First-principles data

| formula | symmetry | theory | calculated density [g/cm3] | formation energy ΔEcp relative to the most competing phases [meV per atom] | crystal binding energy relative to isolated atoms [eV/atom] |
|---|---|---|---|---|---|
| CaH3Li | #167 | r²SCAN | 1.71 | 24 | 2.70 |